Crystal & Space group & Functional & Electron density of states mass [m_e] & Effective density of conduction states at 300 K [per cm³] & Distance to the next conduction band [eV] & Hole mass [m_e] & Hole density of states mass [m_e] & Effective density of valence states at 300 K [per cm³] \\
\hline
orthorhombic potassium zirconium hydride (K2ZrH6) & Ama2, No. 40 & DFT (r2SCAN) & 4.2 & 2.1e+20 & 0.00 & 1.8 & 2.0 & 7.3e+19 \\